According to DFT-PBE, substitutional iodine on the sulfur site in CdZnSSe (space group P3m1, no. 156) (under -1% of biaxial strain in the (0001) plane (on the ordered crystal's own axes), 1 in 9) has a cell parameter a of 4.079 Å, a cell parameter along the c axis of 6.976 Å, an avg. dopant–NN distance (4 neighbors) of 2.929 Å and a per-atom volume change ΔV/V_0 of 2.409 %.
At the DFT (LDA) level, cubic Ag2O shows a cell parameter a of 4.640 Å, a crystal density of 7.707 g cm⁻³, a mean NN distance of 2.009 Å and a shortest interatomic distance of 2.009 Å. In the lab, it shows a = 4.76 Å and a density of 7.318 g/cm³ (cuprite type, from cell volume).
According to DFT-PBE, LiMnO2 (space group P2/c) has a cell parameter a of 2.798 Å, a b-axis lattice constant of 5.733 Å and a cell parameter along the c axis of 5.462 Å.
According to DFT-r2SCAN, MgCdZnTe3 (space group P3m1, no. 156) has a cell parameter a of 4.496 Å and a cell parameter along the c axis of 22.29 Å.
According to PBE+D3(BJ), tetragonal SnO has a cell parameter a of 3.843 Å and a cell parameter along the c axis of 4.741 Å. In the lab, it shows a = 3.803, c = 4.838 Å (black, litharge type).
At the DFT-PBE level, D019 Mg3Sn shows a cell parameter a of 6.346 Å, a cell parameter along the c axis of 5.235 Å, a crystal density of 3.486 g cm⁻³, a mean NN distance of 3.158 Å and an average distance d_avg from Sn to the 12 nearest atoms of 3.187 Å.
At the DFT-PBE level, FeCo2 (space group P-3m1, no. 164) shows a cell parameter a of 2.514 Å, a cell parameter along the c axis of 6.192 Å, a crystal density of 8.511 g cm⁻³, a mean NN distance of 2.486 Å and a shortest interatomic distance of 2.473 Å.
At the DFT-PBE level, substitutional germanium on the aluminum site (site 2 of 3) in Al2O3 (space group R-3, no. 148) (25% Ge) shows a cell parameter a of 4.920 Å, a cell parameter along the c axis of 14.99 Å, an avg. dopant–NN distance (6 neighbors) of 2.156 Å and a per-atom volume change ΔV/V_0 of 13.75 %.